First-principles data

AgAuSn₄ in I4̄m2 / DFT-r2SCAN / main component Vzz of the EFG tensor at Ag -1.88 ×10²¹ V/m² / main component Vzz of the EFG tensor at Au -7.37 ×10²¹ V/m² / (Vxx − Vyy)/Vzz at the Au site 0.00 / abs(CQ) for Au 97.5 MHz / highest-frequency Au NQR line 48.7 MHz
Ca2GeO4 in Pnma, Al on Ge's site / r²SCAN with HSE06 band edges / number of singly occupied orbitals in the +1 charge state 0.00
TiSnO4 in Cm, Nb on Ti's site, site 2a at 0.34 0 0.82, in the growth that favours it most / r²SCAN with HSE06 band edges (remark: further charges may be stable) / formation energy for EF in the middle of the band gap -1.01 eV
C15b HfNi₅, neutral Va(Hf), Hf-rich regime / DFT-r2SCAN (remark: ends as Ni on Hf's site beside a vacancy of Ni) / ΔM_net 3.5 μB
Ce4FeO10 in P2/c / DFT-r2SCAN / antiferromagnetic ordering temperature 246 K / TMF 526 K
SrTiN₂ in P4/nmm, S(N), 2c position, (x, y, z) = (0.25, 0.25, 0.68), growth chemical potentials minimizing the defect's E_form / r²SCAN with HSE06 band edges (remark: further charges may be stable) / formation energy for EF in the middle of the band gap 1.14 eV
Au₃NbTe₄ in P4̄3m / HSE06 + spin-orbit coupling / Seebeck coefficient at zero doping and T = 900 K 599 μV K⁻¹
BiSbTe₃ in R3m, mobile electrons / r²SCAN + spin-orbit coupling (remark: The undoped crystal's own electrons and holes change the coefficient by 10 μV/K or more up to 10¹⁹ per cm³ at 300 K, up to 10¹⁹ at 600 K and up to 10²⁰ at 900 K, and the second set's often at heavier doping and lower temperature too. Those values, of which some even have their sign reversed, hang on the gap, and on giving electrons and holes the same relaxation time. r2SCAN usually makes a gap too narrow. HSE06 gives these bands a gap of 0.06 eV) / (S²σ/τ)_max at T = 900 K subject to abs(S) ≥ 100 μV/K 34 ×10¹⁰ W/(m K² s)
metallic lithium in Im3̄m / AM05 / elastic constant C33 14.4 GPa
Ba4InIrO8 in Cmmm / DFT-r2SCAN / main component Vzz of the EFG tensor at Ir 25.4 ×10²¹ V/m² / (Vxx − Vyy)/Vzz at the Ir site 0.01
YAuSi in Pmmm, 197Au Mössbauer spectrum / DFT-r2SCAN / nuclear quadrupole splitting of Au 3.84 mm/s / main component Vzz of the EFG tensor at Au 36.2 ×10²¹ V/m² / (Vxx − Vyy)/Vzz at the Au site 0.05
Ca8AgAu2 in Cm, 197Au Mössbauer spectrum / DFT-r2SCAN / nuclear quadrupole splitting of Au -1.13 mm/s / main component Vzz of the EFG tensor at Au -10.3 ×10²¹ V/m² / (Vxx − Vyy)/Vzz at the Au site 0.44
Sc₂FeNiC in P4/mmm / r²SCAN + spin-orbit coupling / magnetocrystalline anisotropy constant -0.067 MJ/m³ / E_MAE -0.031 meV per magnetic atom
LaCuSe2 in P21/c, Zr on La's site / DFT-HSE06 (remark: further charges may be stable) / transition level ε(+1/0) measured from the VBM 1.29 eV / transition level ε(+1/0) measured down from the CBM 0.43 eV
Mg₂NiAuN in P4/mmm, 197Au Mössbauer spectrum / DFT-r2SCAN / nuclear quadrupole splitting of Au -0.87 mm/s / main component Vzz of the EFG tensor at Au -8.24 ×10²¹ V/m² / (Vxx − Vyy)/Vzz at the Au site 0.03
Zr₂AuAl₂ in P4/mbm / DFT-r2SCAN / main component Vzz of the EFG tensor at Au -3.48 ×10²¹ V/m² / (Vxx − Vyy)/Vzz at the Au site 0.00